Calculated properties

## γ-InSe:P (R3m) with 3.12% of Se replaced by P (5.3 × 10^20 cm^-3), bulk layered crystal, periodic array of neutral dopants, site beside 3 In (in its layer's lower half, along z), at the undoped r2SCAN+rVV10 lattice, site symmetry 3m, no spin-orbit coupling
HSE06 on r2SCAN+rVV10 geometries results
remark: this method missed its lab check; another form is close in energy, and other methods may prefer it; the mass is rough, as the band is strongly mixed
optical effective mass of the valence-band holes: 0.522 mₑ
unscreened Drude plasma energy: 1.18 eV

## heavily doped InAs (F-43m) with 3.12% substitution of As by Sn ([Sn] = 5.6×10²⁰ cm⁻³), periodic array of neutral dopants, at the undoped r2SCAN+rVV10 lattice, no spin-orbit coupling
TASK on r2SCAN geometries results
remark: the same calculation in HSE06 missed its lab check; the mass is rough, as the band is strongly mixed
optical effective mass of the valence-band holes: 0.459 mₑ
unscreened Drude plasma energy: 1.29 eV